{"compound": "the reaction AlH(CH3)2* → Al(CH3)2* + H* on Al-terminated θ-CuAl2(001) precovered with 6.8 CH3 per nm²", "system": "1.46 nm² cell", "method": "optB88-vdW//rev-vdW-DF2", "remark": "this method puts whole depositions too far uphill; the surface itself rearranges; the layer rearranges into a higher form than its reference, and a lower one may exist", "ΔE_rxn (species adsorbed separately) [eV]": 0.31}
{"compound": "interstitial Cu in OH-containing a-SiO2 at one OH group per six Si", "system": "+1 charge state, average over supercells", "method": "r2SCAN", "remark": "not checked against measurements; the glass is a bond-switching model", "E_m (10 Å, from lowest-energy site) [eV]": 0.95}
{"compound": "hydroxylated monoclinic ZrO2(-111), with 4.5 bridging OH per nm²", "system": "reaction O-H* + hexyne → O-(hexyne·H)* (hexyne = 3-hexyne), 1.33 nm² cell", "method": "HSE06-D3(BJ)//r2SCAN+rVV10", "remark": "not checked against measurements", "annealed-surface reaction energy, separated reactants to adsorbed products [eV]": -1.45}
{"compound": "gaseous InCl2(CO)", "system": "name: carbonyldichloroindium", "method": "ωB97M-V//ωB97X-D3(BJ)", "remark": "not checked against measurements", "IE_ad [eV]": 7.61}